First-principles data

Crystal & Symmetry & Method & Result \\
\hline
TiMnIrRu & P-43m, No. 215 & DFT-r2SCAN & calculated electronic band gap 0.00 eV \\
Y2Co4In3 & P-3m1, No. 164 & DFT-PBEsol & V/N 17.0 Å^3/atom \\